Simulation summary

r2SCAN meta-GGA predicts that Sc4InN2S (P-6m2) has a computed band gap of 0.00 eV.